First-principles data

Task: estimate the ωB97X-D3(BJ) result for gaseous Sc(SMe)3⁺ (doublet, rearranged, cation of: tris(methanethiolato)scandium).
Answer: Sc-S distance (min.) 2.302 Å